Computed values

formula & space group & system & method & computed widest gap near the Fermi level [eV] & computed gap between filled and empty levels [eV] & experiment \\
\hline
ordered Mg$_{0.5}$Zn$_{0.5}$O & Cm, #8 & - & PBE0@PBE & 4.262 & 4.262 & Mg0.5Zn0.5O (alloy): band gap = 4.5 eV (film, metastable solid solution) \\
willemite-II Si$_{3}$N$_{4}$ & - & neutral missing nitrogen atom (VN), 28-atom host supercell & DFT-PBEsol & 1.851 & 0.000 & undoped Si3N4 (amorphous): band gap = 5.0 eV (stoichiometric) \\